With r2SCAN, we obtain for InRuO3 (Cmcm) a formation energy of -1.25 eV per atom.
With r2SCAN, we obtain for CaIn (Pm-3m) a density of 4.55 g/cm³, a cohesive energy of 2.82 eV/atom and a states at Fermi level of 0.425 per eV per atom.